When the fcc Rh(001)/F/fcc Rh(001) junction with 6.9 F atoms per nm² (bottom layer named first, in-plane close-packed directions parallel) is calculated with r2SCAN (remark: an idealized interface), the net charge per unit area of the F from Bader analysis is -4.2 e/nm².